Simulation summary

## palladium silicide (P-62m), vacancy-mediated migration of copper, occupying the Pd lattice site, associated with a missing Pd atom
r²SCAN results
remark: not checked against measurements
solute–vacancy binding energy (positive = attractive): 0.03 eV